Relaxed structures from a DFT study of Li on Ga's site next to interstitial Li in GaN (P63mc)

They can include metastable forms and reference structures, such as a clean host or a free molecule. Learned potentials proposed many of the starting structures, and made any amorphous part.

A periodic cell (Ga149Li2N150, charge +1, net moment 2 μB), relaxed in DD-r2SCAN (18.4% exact exchange):
301
Lattice="15.8551 0 0 -7.9275 13.7309 0 0 0 15.4707" pbc="T T T"
Ga 0.007 1.765 0.023
Ga 12.68 1.829 0.001
Ga -1.639 4.617 0.023
Ga 11.09 4.585 0.001
Ga -3.17 7.335 0
Ga -4.755 10.071 -0.001
Ga -6.332 12.811 0
Ga 6.344 12.804 0.001
Li 2.597 5.161 0.645
N 6.34 1.832 1.942
N 9.513 1.832 1.942
N 12.686 1.832 1.945
N 4.736 4.578 1.92
N 7.925 4.579 1.941
N 11.096 4.579 1.944
N -3.173 7.324 1.945
N 3.161 7.306 1.92
N 6.339 7.322 1.943
N 9.511 7.324 1.942
N -4.759 10.068 1.943
N -1.592 10.074 1.943
N 1.585 10.068 1.942
N 4.757 10.067 1.941
N 7.927 10.068 1.942
N -6.343 12.814 1.945
N -3.171 12.809 1.943
N 0 12.816 1.943
N 3.172 12.816 1.942
N 6.342 12.812 1.944
N 0.002 1.826 1.952
N 3.175 1.81 1.951
N -1.589 4.582 1.952
N -0.017 7.338 1.951
N 1.587 4.578 2.22
Ga 1.59 0.903 2.592
Ga 4.767 0.897 2.579
Ga 7.929 0.915 2.577
Ga 11.095 0.914 2.577
Ga 14.26 0.904 2.586
Ga -0.057 3.629 2.617
Ga 3.24 3.585 2.635
Ga 6.345 3.662 2.572
Ga 9.51 3.661 2.579
Ga 12.669 3.659 2.586
Ga -1.595 6.419 2.592
Ga 4.759 6.41 2.578
Ga 7.928 6.41 2.578
Ga 11.094 6.411 2.579
Ga 1.553 6.506 2.635
Ga -3.175 9.157 2.579
Ga -0.011 9.173 2.579
Ga 3.173 9.157 2.572
Ga 6.344 9.154 2.578
Ga 9.512 9.154 2.578
Ga -4.756 11.896 2.579
Ga -1.585 11.901 2.578
Ga 1.586 11.902 2.577
Ga 4.754 11.898 2.579
Ga 7.928 11.895 2.579
N 1.583 0.914 4.533
N 4.756 0.914 4.524
N 7.926 0.916 4.52
N 11.097 0.915 4.52
N 14.268 0.913 4.526
N -0.012 3.655 4.55
N 6.336 3.664 4.516
N 9.51 3.661 4.521
N 12.681 3.662 4.526
N -1.588 6.407 4.533
N 4.752 6.405 4.521
N 7.925 6.407 4.521
N 11.096 6.408 4.522
N 3.169 9.148 4.516
N -3.172 9.154 4.523
N -0.002 9.155 4.524
N 6.34 9.153 4.521
N 9.512 9.154 4.522
N -4.757 11.9 4.523
N -1.586 11.9 4.522
N 1.585 11.899 4.52
N 4.754 11.898 4.521
N 7.926 11.898 4.522
N 3.173 3.655 4.554
N 1.581 6.413 4.554
Ga -0.004 1.818 5.176
Ga 3.172 1.812 5.178
Ga 6.342 1.83 5.156
Ga 9.511 1.83 5.155
Ga 12.679 1.828 5.158
Ga -1.599 4.58 5.176
Ga 1.578 4.573 5.176
Ga 4.765 4.583 5.174
Ga 7.926 4.577 5.155
Ga 11.092 4.579 5.157
Ga -3.179 7.327 5.16
Ga -0.016 7.334 5.178
Ga 3.18 7.329 5.174
Ga 6.343 7.324 5.156
Ga 9.51 7.324 5.156
Ga -4.759 10.069 5.157
Ga -1.589 10.072 5.159
Ga 1.585 10.07 5.156
Ga 4.756 10.068 5.155
Ga 7.927 10.067 5.156
Ga -6.343 12.808 5.16
Ga -3.171 12.812 5.159
Ga -0.001 12.816 5.155
Ga 3.169 12.815 5.155
Ga 6.34 12.809 5.157
N -0.001 1.83 7.116
N 3.171 1.831 7.115
N 6.341 1.832 7.099
N 9.512 1.831 7.098
N 12.681 1.83 7.099
N -1.587 4.577 7.116
N 1.583 4.576 7.115
N 4.754 4.577 7.112
N 7.924 4.577 7.098
N 11.095 4.578 7.099
N -3.174 7.325 7.102
N 0 7.324 7.115
N 3.169 7.322 7.112
N 6.339 7.322 7.099
N 9.511 7.323 7.1
N -4.758 10.069 7.101
N -1.587 10.069 7.102
N 1.585 10.069 7.099
N 4.754 10.067 7.098
N 7.926 10.068 7.1
N -6.343 12.813 7.102
N -3.172 12.815 7.102
N -0.001 12.815 7.099
N 3.17 12.815 7.098
N 6.341 12.813 7.099
Ga 1.587 0.908 7.739
Ga 4.76 0.912 7.739
Ga 7.927 0.915 7.732
Ga 11.095 0.914 7.733
Ga 14.262 0.91 7.732
Ga 6.344 3.659 7.738
Ga 9.51 3.661 7.731
Ga 12.675 3.658 7.732
Ga -1.591 6.413 7.739
Ga 4.759 6.41 7.742
Ga 7.927 6.408 7.732
Ga 11.095 6.409 7.735
Ga -3.173 9.156 7.736
Ga -0.001 9.16 7.739
Ga 3.17 9.158 7.738
Ga 6.342 9.154 7.732
Ga 9.512 9.154 7.734
Ga -4.756 11.898 7.736
Ga -1.586 11.901 7.735
Ga 1.584 11.901 7.732
Ga 4.754 11.899 7.731
Ga 7.927 11.897 7.735
Ga -0.001 3.662 7.75
Ga 3.169 3.662 7.75
Ga 1.584 6.407 7.75
N 1.59 0.911 9.68
N 4.757 0.915 9.681
N 7.928 0.915 9.676
N 11.097 0.915 9.677
N 14.262 0.91 9.675
N 0.002 3.663 9.704
N 3.167 3.665 9.699
N 6.343 3.66 9.681
N 9.512 3.661 9.675
N 12.676 3.658 9.675
N -1.588 6.415 9.68
N 1.586 6.403 9.699
N 4.758 6.409 9.684
N 7.928 6.409 9.677
N 11.098 6.409 9.679
N -3.171 9.156 9.68
N 0 9.156 9.681
N 3.17 9.156 9.681
N 6.343 9.154 9.677
N 9.513 9.155 9.678
N -4.756 11.9 9.68
N -1.585 11.901 9.678
N 1.585 11.901 9.676
N 4.755 11.9 9.675
N 7.928 11.9 9.679
Ga -0.002 1.811 10.288
Ga 3.174 1.826 10.315
Ga 6.344 1.828 10.311
Ga 9.512 1.831 10.309
Ga 12.679 1.829 10.309
Ga -1.604 4.586 10.288
Ga 1.591 4.581 10.343
Ga 4.763 4.579 10.314
Ga 7.93 4.579 10.307
Ga 11.092 4.579 10.309
Ga -3.175 7.328 10.314
Ga -0.003 7.329 10.315
Ga 3.175 7.328 10.314
Ga 6.346 7.326 10.313
Ga 9.513 7.325 10.311
Ga -4.757 10.07 10.312
Ga -1.587 10.072 10.313
Ga 1.583 10.073 10.311
Ga 4.759 10.071 10.307
Ga 7.929 10.069 10.311
Ga -6.34 12.81 10.314
Ga -3.17 12.814 10.313
Ga 0 12.816 10.31
Ga 3.17 12.815 10.309
Ga 6.34 12.81 10.309
N -0.005 1.8 12.235
N -1.616 4.589 12.235
N 3.175 1.824 12.259
N 6.344 1.827 12.255
N 9.514 1.832 12.255
N 12.684 1.831 12.257
N 1.579 4.574 12.331
N 4.772 4.581 12.258
N 7.936 4.582 12.251
N 11.094 4.581 12.254
N -3.171 7.326 12.259
N -0.004 7.331 12.259
N 3.182 7.335 12.258
N 6.346 7.326 12.258
N 9.515 7.326 12.256
N -4.756 10.07 12.257
N -1.587 10.072 12.258
N 1.583 10.074 12.255
N 4.764 10.075 12.251
N 7.93 10.07 12.256
N -6.34 12.815 12.259
N -3.17 12.814 12.258
N 0 12.816 12.255
N 3.172 12.816 12.255
N 6.343 12.81 12.254
Ga -0.058 3.629 12.756
Ga 1.592 0.91 12.891
Ga 4.763 0.908 12.896
Ga 7.93 0.913 12.888
Ga 11.096 0.914 12.888
Ga 14.259 0.901 12.885
Ga 3.224 3.638 12.912
Ga 6.364 3.656 12.875
Ga 9.514 3.661 12.886
Ga 12.666 3.661 12.885
Ga -1.588 6.417 12.891
Ga 4.764 6.413 12.891
Ga 7.932 6.411 12.889
Ga 11.098 6.412 12.89
Ga 1.591 6.467 12.912
Ga -3.171 9.158 12.89
Ga -0.004 9.164 12.896
Ga 3.177 9.176 12.875
Ga 6.346 9.157 12.889
Ga 9.515 9.156 12.889
Ga -4.754 11.898 12.89
Ga -1.584 11.901 12.891
Ga 1.584 11.905 12.888
Ga 4.757 11.902 12.886
Ga 7.93 11.898 12.89
Li 1.483 4.518 14.472
N -0.223 3.533 14.739
N 1.596 0.918 14.839
N 4.758 0.913 14.84
N 7.934 0.912 14.833
N 11.101 0.917 14.834
N 14.263 0.907 14.833
N 6.391 3.646 14.82
N 9.523 3.66 14.832
N 12.674 3.661 14.833
N -1.578 6.416 14.839
N 4.758 6.409 14.841
N 7.932 6.41 14.835
N 11.103 6.411 14.837
N -3.17 9.158 14.836
N -0.001 9.157 14.84
N 3.181 9.205 14.82
N 6.345 9.157 14.835
N 9.516 9.156 14.834
N -4.753 11.9 14.836
N -1.584 11.901 14.836
N 1.586 11.908 14.833
N 4.76 11.91 14.832
N 7.933 11.903 14.837
N 3.199 3.677 14.855
N 1.612 6.425 14.855
Ga 4.826 4.544 15.418
Ga 3.177 7.4 15.418
Ga 6.349 1.818 15.466
Ga 9.515 1.83 15.468
Ga 3.178 1.866 15.467
Ga 7.95 4.582 15.468
Ga 0.034 7.312 15.467
Ga 6.347 7.327 15.469
Ga 9.516 7.328 15.468
Ga -1.585 10.071 15.469
Ga 1.577 10.083 15.466
Ga 4.771 10.087 15.468
Ga 7.933 10.07 15.468
Ga -3.169 12.816 15.469
Ga 0 12.816 15.469
Ga 3.171 12.818 15.468

A periodic cell (Ga149Li2N150, net moment 1 μB), relaxed in DD-r2SCAN (18.4% exact exchange):
301
Lattice="15.8551 0 0 -7.9275 13.7309 0 0 0 15.4707" pbc="T T T"
Ga 6.345 1.83 -0.001
Ga 9.513 1.83 -0.001
Ga 1.553 4.48 0.05
Ga -1.595 4.579 -0.001
Ga 4.761 4.574 -0.001
Ga 7.929 4.575 -0.001
Ga 9.511 7.324 -0.001
Ga -0.057 7.356 0.014
Ga 3.238 7.399 0.05
Ga 1.579 10.076 -0.001
Ga -3.173 12.816 -0.001
Ga 6.341 12.816 -0.002
N -0.003 1.83 1.945
N 3.169 1.836 1.939
N 6.34 1.832 1.944
N 9.512 1.831 1.944
N 12.683 1.831 1.944
N -1.588 4.578 1.948
N 4.753 4.579 1.944
N 7.926 4.577 1.944
N 11.096 4.577 1.943
N -3.176 7.324 1.943
N 6.336 7.321 1.939
N 9.508 7.324 1.943
N -4.76 10.071 1.94
N -1.589 10.073 1.943
N 1.583 10.071 1.948
N 4.755 10.071 1.945
N 7.925 10.069 1.942
N -6.344 12.817 1.942
N -3.175 12.818 1.943
N -0.002 12.818 1.943
N 3.17 12.816 1.944
N 6.341 12.816 1.944
N 1.581 4.57 1.972
N -0.012 7.33 1.961
N 3.175 7.33 1.972
Ga 1.584 0.916 2.577
Ga 4.755 0.916 2.577
Ga 7.927 0.916 2.578
Ga 11.097 0.916 2.578
Ga 14.266 0.914 2.579
Ga -0.017 3.654 2.595
Ga 3.178 3.657 2.594
Ga 6.343 3.661 2.578
Ga 9.512 3.661 2.578
Ga 12.679 3.661 2.578
Ga -1.597 6.407 2.587
Ga 1.575 6.414 2.589
Ga 4.763 6.403 2.594
Ga 7.926 6.408 2.577
Ga 11.094 6.408 2.576
Ga -3.175 9.156 2.574
Ga -0.006 9.164 2.587
Ga 3.169 9.172 2.595
Ga 6.34 9.155 2.577
Ga 9.511 9.155 2.576
Ga -4.759 11.9 2.576
Ga -1.588 11.903 2.576
Ga 1.583 11.904 2.578
Ga 4.756 11.903 2.579
Ga 7.926 11.901 2.577
N 1.585 0.917 4.521
N 4.754 0.918 4.521
N 7.927 0.916 4.522
N 11.098 0.916 4.522
N 14.269 0.916 4.523
N 0 3.662 4.533
N 3.169 3.664 4.533
N 6.34 3.663 4.521
N 9.512 3.661 4.522
N 12.682 3.661 4.522
N -1.588 6.408 4.529
N 1.583 6.409 4.528
N 4.753 6.408 4.533
N 7.924 6.408 4.521
N 11.095 6.407 4.519
N -3.174 9.156 4.517
N -0.002 9.155 4.529
N 3.17 9.153 4.533
N 6.34 9.154 4.521
N 9.511 9.155 4.52
N -4.758 11.901 4.52
N -1.587 11.903 4.519
N 1.585 11.902 4.522
N 4.755 11.9 4.523
N 7.926 11.901 4.521
Ga -0.001 1.829 5.161
Ga 3.169 1.829 5.16
Ga 6.342 1.831 5.155
Ga 9.513 1.831 5.157
Ga 12.683 1.831 5.158
Ga -1.59 4.576 5.161
Ga 1.583 4.582 5.172
Ga 4.758 4.576 5.165
Ga 7.927 4.577 5.155
Ga 11.097 4.577 5.156
Ga -3.177 7.326 5.154
Ga -0.002 7.324 5.168
Ga 3.166 7.322 5.172
Ga 6.342 7.325 5.16
Ga 9.511 7.324 5.153
Ga -4.758 10.07 5.155
Ga -1.592 10.072 5.154
Ga 1.584 10.074 5.161
Ga 4.757 10.071 5.161
Ga 7.927 10.07 5.155
Ga -6.343 12.815 5.155
Ga -3.173 12.816 5.153
Ga -0.001 12.816 5.156
Ga 3.17 12.816 5.158
Ga 6.341 12.816 5.158
N 0 1.831 7.102
N 3.17 1.83 7.102
N 6.343 1.83 7.098
N 9.514 1.83 7.1
N 12.684 1.83 7.101
N -1.586 4.573 7.099
N 1.586 4.584 7.117
N 4.758 4.576 7.105
N 7.928 4.575 7.098
N 11.099 4.576 7.099
N -3.178 7.327 7.093
N 0.001 7.322 7.113
N 3.164 7.319 7.117
N 6.342 7.324 7.102
N 9.512 7.324 7.096
N -4.758 10.07 7.099
N -1.592 10.073 7.093
N 1.588 10.072 7.099
N 4.756 10.069 7.102
N 7.927 10.07 7.099
N -6.343 12.815 7.099
N -3.173 12.816 7.096
N 0 12.815 7.099
N 3.171 12.815 7.101
N 6.341 12.816 7.101
Ga 1.583 0.914 7.735
Ga 4.759 0.913 7.73
Ga 7.929 0.914 7.734
Ga 11.099 0.915 7.736
Ga 14.269 0.915 7.737
Ga -0.001 3.662 7.742
Ga 3.172 3.661 7.739
Ga 6.345 3.66 7.736
Ga 9.515 3.661 7.734
Ga 12.684 3.661 7.738
Ga -1.596 6.405 7.725
Ga 4.757 6.407 7.739
Ga 7.93 6.406 7.73
Ga 11.097 6.408 7.733
Ga -3.172 9.154 7.736
Ga -0.004 9.164 7.725
Ga 3.17 9.154 7.742
Ga 6.342 9.156 7.735
Ga 9.512 9.154 7.733
Ga -4.757 11.9 7.733
Ga -1.587 11.901 7.733
Ga 1.586 11.9 7.738
Ga 4.756 11.9 7.737
Ga 7.927 11.9 7.734
Ga 1.58 6.41 7.782
N 1.583 0.912 9.677
N 4.764 0.91 9.672
N 7.931 0.914 9.678
N 11.101 0.914 9.68
N 14.27 0.914 9.681
N 0 3.658 9.682
N 3.182 3.651 9.679
N 6.349 3.657 9.679
N 9.516 3.659 9.678
N 12.685 3.659 9.681
N -1.615 6.399 9.655
N 1.572 6.415 9.745
N 4.771 6.403 9.679
N 7.936 6.403 9.672
N 11.093 6.405 9.675
N -3.172 9.154 9.679
N -0.007 9.183 9.655
N 3.174 9.155 9.682
N 6.343 9.158 9.677
N 9.513 9.154 9.677
N -4.757 11.9 9.677
N -1.586 11.906 9.675
N 1.588 11.9 9.681
N 4.757 11.9 9.681
N 7.927 11.9 9.678
Ga -0.002 1.83 10.321
Ga 3.176 1.813 10.298
Ga 6.347 1.827 10.311
Ga 9.516 1.829 10.312
Ga 12.685 1.831 10.315
Ga 1.594 4.544 10.343
Ga -1.584 4.58 10.317
Ga 4.764 4.573 10.312
Ga 7.933 4.574 10.311
Ga 11.101 4.576 10.313
Ga -3.182 7.322 10.319
Ga 3.203 7.332 10.343
Ga 6.359 7.327 10.298
Ga 9.516 7.323 10.311
Ga -0.075 7.366 10.298
Ga -4.756 10.069 10.313
Ga -1.59 10.079 10.319
Ga 1.584 10.066 10.317
Ga 4.756 10.071 10.321
Ga 7.929 10.071 10.312
Ga -6.343 12.813 10.312
Ga -3.169 12.813 10.311
Ga 0.002 12.813 10.313
Ga 3.171 12.814 10.315
Ga 6.342 12.815 10.315
Li 1.455 6.483 12.008
N 3.187 1.773 12.242
N 6.4 7.338 12.242
N -0.132 7.399 12.2
N -0.001 1.83 12.263
N 6.349 1.826 12.257
N 9.517 1.828 12.257
N 12.684 1.83 12.259
N 1.632 4.539 12.278
N -1.578 4.577 12.26
N 4.768 4.57 12.263
N 7.935 4.573 12.257
N 11.102 4.573 12.258
N -3.199 7.32 12.259
N 3.227 7.301 12.278
N 9.519 7.324 12.255
N -4.758 10.07 12.257
N -1.598 10.095 12.259
N 1.589 10.062 12.26
N 4.757 10.07 12.263
N 7.932 10.073 12.257
N -6.344 12.809 12.257
N -3.169 12.809 12.255
N 0.005 12.814 12.258
N 3.171 12.815 12.259
N 6.341 12.816 12.259
Ga 3.183 3.579 12.836
Ga 4.834 6.439 12.836
Ga 1.577 0.905 12.886
Ga 4.773 0.895 12.889
Ga 7.935 0.911 12.89
Ga 11.101 0.913 12.89
Ga 14.271 0.918 12.889
Ga 0.037 3.689 12.881
Ga 6.352 3.656 12.891
Ga 9.521 3.657 12.89
Ga 12.695 3.664 12.888
Ga -1.576 6.423 12.875
Ga 7.953 6.403 12.889
Ga 11.097 6.405 12.891
Ga -0.009 9.138 12.875
Ga 3.165 9.108 12.881
Ga -3.167 9.151 12.882
Ga 6.346 9.165 12.886
Ga 9.516 9.154 12.888
Ga -4.755 11.897 12.888
Ga -1.584 11.903 12.891
Ga 1.589 11.889 12.888
Ga 4.755 11.897 12.889
Ga 7.926 11.901 12.89
Li 2.603 5.82 13.536
N 1.585 0.918 14.835
N 4.758 0.918 14.835
N 7.928 0.917 14.836
N 11.097 0.916 14.837
N 14.263 0.911 14.836
N -0.017 3.649 14.841
N 3.165 3.676 14.814
N 6.341 3.662 14.838
N 9.511 3.66 14.836
N 12.681 3.661 14.837
N -1.594 6.406 14.837
N 4.741 6.405 14.814
N 7.925 6.405 14.835
N 11.091 6.405 14.839
N -3.172 9.154 14.834
N -0.003 9.161 14.837
N 3.174 9.175 14.841
N 6.339 9.153 14.835
N 9.511 9.153 14.835
N -4.757 11.902 14.835
N -1.587 11.908 14.839
N 1.584 11.903 14.837
N 4.756 11.907 14.836
N 7.926 11.9 14.837
N 1.591 6.404 15.112
Ga -0.012 1.817 15.467
Ga 3.173 1.828 15.464
Ga 12.681 1.831 15.469
Ga 11.096 4.575 15.469
Ga -3.181 7.324 15.465
Ga 6.345 7.322 15.464
Ga -4.757 10.069 15.465
Ga -1.591 10.077 15.465
Ga 4.762 10.086 15.467
Ga 7.928 10.069 15.468
Ga -6.342 12.815 15.468
Ga 0 12.818 15.469
Ga 3.169 12.818 15.469

A periodic cell (Ga149Li2N150, charge -1), relaxed in DD-r2SCAN (18.4% exact exchange):
301
Lattice="15.8551 0 0 -7.9275 13.7309 0 0 0 15.4707" pbc="T T T"
Ga 6.342 1.83 0
Ga 9.513 1.83 0
Ga 12.683 1.832 -0.001
Ga 1.549 4.589 0.03
Ga 7.928 4.576 0
Ga 3.142 7.349 0.03
Ga 9.509 7.324 0
Ga -3.174 12.818 0
Ga 3.169 12.815 -0.001
Ga 6.34 12.817 -0.001
N -0.003 1.828 1.946
N 3.17 1.834 1.939
N 6.341 1.831 1.945
N 9.512 1.831 1.945
N 12.682 1.831 1.946
N -1.589 4.577 1.945
N 4.754 4.578 1.942
N 7.926 4.577 1.945
N 11.096 4.576 1.944
N -3.176 7.324 1.942
N -0.007 7.327 1.941
N 6.338 7.322 1.939
N 9.509 7.324 1.945
N -4.76 10.071 1.941
N -1.589 10.073 1.942
N 1.584 10.072 1.945
N 4.758 10.073 1.946
N 7.925 10.069 1.944
N -6.344 12.817 1.944
N -3.174 12.818 1.945
N -0.001 12.818 1.944
N 3.17 12.817 1.946
N 6.341 12.816 1.946
N 1.582 4.563 1.973
N 3.18 7.333 1.973
Ga 1.584 0.918 2.576
Ga 4.753 0.918 2.576
Ga 7.927 0.915 2.578
Ga 11.098 0.915 2.578
Ga 14.268 0.915 2.579
Ga -0.007 3.658 2.585
Ga 3.17 3.662 2.585
Ga 6.339 3.663 2.577
Ga 9.512 3.662 2.578
Ga 12.684 3.663 2.576
Ga -1.583 6.412 2.57
Ga 1.579 6.411 2.565
Ga 4.755 6.408 2.585
Ga 7.924 6.409 2.576
Ga 11.098 6.408 2.574
Ga -0.003 9.15 2.57
Ga -3.172 9.154 2.572
Ga 3.17 9.161 2.585
Ga 6.338 9.153 2.576
Ga 9.512 9.155 2.576
Ga -4.759 11.9 2.576
Ga -1.587 11.9 2.574
Ga 1.584 11.899 2.576
Ga 4.756 11.901 2.579
Ga 7.926 11.901 2.577
N 1.585 0.917 4.522
N 4.755 0.917 4.521
N 7.927 0.916 4.523
N 11.098 0.915 4.524
N 14.268 0.915 4.525
N -0.003 3.66 4.528
N 3.173 3.661 4.529
N 6.341 3.662 4.522
N 9.512 3.661 4.523
N 12.682 3.661 4.522
N -1.588 6.407 4.52
N 1.584 6.408 4.518
N 4.757 6.406 4.529
N 7.925 6.408 4.521
N 11.096 6.407 4.519
N -3.174 9.155 4.517
N -0.001 9.156 4.52
N 3.171 9.157 4.528
N 6.34 9.153 4.522
N 9.512 9.155 4.521
N -4.758 11.9 4.521
N -1.587 11.902 4.519
N 1.585 11.902 4.522
N 4.756 11.901 4.525
N 7.926 11.901 4.522
Ga -0.001 1.832 5.161
Ga 3.17 1.832 5.16
Ga 6.341 1.831 5.155
Ga 9.513 1.831 5.157
Ga 12.684 1.832 5.158
Ga -1.587 4.578 5.156
Ga 1.584 4.582 5.158
Ga 4.756 4.577 5.163
Ga 7.926 4.577 5.155
Ga 11.099 4.577 5.156
Ga -3.172 7.324 5.15
Ga 0 7.323 5.154
Ga 3.166 7.322 5.158
Ga 6.34 7.323 5.16
Ga 9.512 7.323 5.153
Ga -4.757 10.069 5.155
Ga -1.587 10.069 5.15
Ga 1.584 10.07 5.156
Ga 4.754 10.069 5.161
Ga 7.926 10.069 5.155
Ga -6.343 12.816 5.155
Ga -3.172 12.815 5.153
Ga -0.001 12.815 5.156
Ga 3.17 12.815 5.158
Ga 6.34 12.816 5.159
N -0.001 1.833 7.103
N 3.17 1.831 7.104
N 6.344 1.831 7.099
N 9.514 1.83 7.102
N 12.684 1.83 7.102
N -1.585 4.573 7.097
N 1.586 4.58 7.101
N 4.757 4.576 7.105
N 7.928 4.575 7.099
N 11.099 4.576 7.1
N -3.175 7.325 7.092
N -0.001 7.323 7.096
N 3.168 7.321 7.101
N 6.341 7.323 7.104
N 9.513 7.324 7.097
N -4.758 10.07 7.099
N -1.59 10.072 7.092
N 1.589 10.07 7.097
N 4.754 10.069 7.103
N 7.927 10.07 7.099
N -6.343 12.815 7.099
N -3.172 12.815 7.097
N 0.001 12.815 7.1
N 3.171 12.815 7.102
N 6.341 12.816 7.103
Ga 1.582 0.916 7.735
Ga 4.758 0.914 7.731
Ga 7.928 0.913 7.736
Ga 11.1 0.914 7.738
Ga 14.271 0.917 7.74
Ga 0.004 3.667 7.746
Ga 3.167 3.666 7.744
Ga 6.341 3.662 7.737
Ga 9.515 3.661 7.736
Ga 12.687 3.663 7.738
Ga -1.589 6.407 7.727
Ga 4.751 6.409 7.744
Ga 7.929 6.407 7.731
Ga 11.1 6.408 7.733
Ga 3.168 9.147 7.746
Ga -3.17 9.153 7.735
Ga -0.001 9.157 7.727
Ga 6.34 9.156 7.735
Ga 9.513 9.154 7.734
Ga -4.757 11.9 7.734
Ga -1.586 11.898 7.733
Ga 1.586 11.896 7.738
Ga 4.755 11.898 7.74
Ga 7.926 11.9 7.735
Ga 1.582 6.409 7.757
N 1.581 0.912 9.677
N 4.763 0.911 9.672
N 7.93 0.914 9.679
N 11.101 0.914 9.681
N 14.272 0.916 9.683
N 0.007 3.666 9.684
N 3.174 3.658 9.682
N 6.347 3.658 9.681
N 9.516 3.66 9.679
N 12.686 3.66 9.681
N -1.604 6.4 9.655
N 1.576 6.413 9.692
N 4.761 6.406 9.682
N 7.935 6.404 9.672
N 11.096 6.406 9.674
N 3.17 9.145 9.684
N -3.171 9.154 9.677
N -0.002 9.173 9.655
N 6.342 9.159 9.677
N 9.512 9.154 9.678
N -4.757 11.9 9.678
N -1.586 11.903 9.674
N 1.588 11.899 9.681
N 4.757 11.898 9.683
N 7.926 11.9 9.679
Ga 0.001 1.842 10.323
Ga 3.172 1.822 10.294
Ga 6.344 1.828 10.313
Ga 9.516 1.829 10.313
Ga 12.686 1.832 10.316
Ga -1.578 4.583 10.318
Ga 4.757 4.577 10.314
Ga 7.931 4.576 10.313
Ga 11.103 4.578 10.314
Ga -3.169 7.32 10.318
Ga -0.029 7.339 10.319
Ga 6.35 7.326 10.294
Ga 9.517 7.322 10.312
Ga -4.754 10.068 10.313
Ga -1.582 10.069 10.318
Ga 1.584 10.059 10.318
Ga 4.747 10.062 10.323
Ga 7.927 10.071 10.313
Ga -6.344 12.815 10.313
Ga -3.169 12.812 10.312
Ga 0.001 12.811 10.314
Ga 3.171 12.812 10.316
Ga 6.34 12.816 10.317
Ga 1.592 4.591 10.374
Ga 3.162 7.31 10.374
N 3.186 1.76 12.237
N 6.411 7.345 12.237
N -0.176 7.425 12.185
N -0.003 1.83 12.265
N 6.348 1.827 12.258
N 9.516 1.829 12.258
N 12.683 1.83 12.26
N 1.635 4.534 12.281
N -1.579 4.577 12.26
N 4.763 4.573 12.265
N 7.934 4.574 12.258
N 11.1 4.573 12.259
N -3.213 7.323 12.257
N 3.233 7.301 12.281
N 9.517 7.325 12.255
N -4.761 10.072 12.257
N -1.607 10.105 12.257
N 1.588 10.063 12.26
N 4.755 10.072 12.265
N 7.932 10.076 12.257
N -6.346 12.808 12.257
N -3.171 12.81 12.255
N 0.004 12.816 12.259
N 3.17 12.816 12.26
N 6.34 12.817 12.261
Li 1.351 6.543 12.679
Ga 3.173 3.561 12.83
Ga 4.844 6.456 12.83
Ga 1.574 0.905 12.887
Ga 4.772 0.894 12.892
Ga 7.934 0.912 12.891
Ga 11.102 0.913 12.893
Ga 14.272 0.92 12.892
Ga 0.044 3.696 12.892
Ga 6.345 3.659 12.892
Ga 9.519 3.657 12.891
Ga 12.698 3.666 12.89
Ga -1.591 6.427 12.877
Ga 7.953 6.404 12.892
Ga 11.093 6.406 12.894
Ga -0.02 9.148 12.877
Ga 3.163 9.098 12.892
Ga -3.168 9.152 12.882
Ga 6.344 9.169 12.887
Ga 9.514 9.154 12.889
Ga -4.757 11.898 12.889
Ga -1.587 11.905 12.894
Ga 1.588 11.886 12.89
Ga 4.753 11.895 12.892
Ga 7.924 11.902 12.892
Li 2.788 5.713 13.604
N 1.585 0.919 14.835
N 4.754 0.921 14.837
N 7.927 0.917 14.837
N 11.097 0.916 14.839
N 14.266 0.913 14.839
N -0.012 3.655 14.848
N 3.164 3.683 14.81
N 6.345 3.659 14.838
N 9.512 3.661 14.837
N 12.679 3.66 14.837
N -1.593 6.408 14.834
N 4.734 6.403 14.81
N 7.922 6.407 14.837
N 11.091 6.407 14.841
N -3.175 9.156 14.833
N -0.004 9.16 14.834
N 3.17 9.167 14.848
N 6.339 9.152 14.835
N 9.51 9.154 14.836
N -4.758 11.902 14.836
N -1.589 11.906 14.841
N 1.584 11.904 14.837
N 4.756 11.904 14.839
N 7.926 11.901 14.839
N 1.6 6.399 14.904
Ga 0.027 7.307 15.434
Ga -0.005 1.834 15.468
Ga 3.167 1.848 15.462
Ga -1.589 4.583 15.464
Ga 4.759 4.575 15.466
Ga 11.098 4.577 15.469
Ga -3.167 7.323 15.464
Ga 6.325 7.318 15.462
Ga -4.756 10.069 15.465
Ga -1.584 10.066 15.464
Ga 1.578 10.069 15.464
Ga 4.751 10.072 15.468
Ga 7.924 10.068 15.469
Ga -6.343 12.819 15.469
Ga -0.001 12.815 15.469
